LC-ωPBE-D3(BJ)/SMD//B3LYP-D4 predicts that Ge-Ge scission by HF₂⁻(aq) (Ge model cluster: GeF₃-GeH₃) (3 additional explicit H₂O, etchant at 1 mol L⁻¹, associative reaction path) (remark: this method missed its lab check; the change with temperature is unreliable; B3LYP-D4 and ωB97M-V disagree, so the saddle may be misplaced; ωB97M-V's barriers for Ge and SiGe are far above those from measured etch rates) has a common logarithm of the transition-state theory (TST) rate per bond per second in 1 molar etchant at 80 °C of -10.5.

r2SCAN+rVV10 predicts that the reaction Al(CH3)3(g) → Al(CH3)2* + CH3* (dissociative adsorption; Al(CH3)2 goes to the N atom and CH3 to the Al atom) at two bonded surface atoms (bare Al and bare N) on clean AlN(101̄0) surface (1.23 nm² simulation cell) (remark: this method missed its lab check on barriers) has an E_a from the adsorbed state of 0.07 eV, a ΔE‡ measured from the infinitely separated reactants of -2.94 eV and an activation energy for the back reaction of 0.17 eV.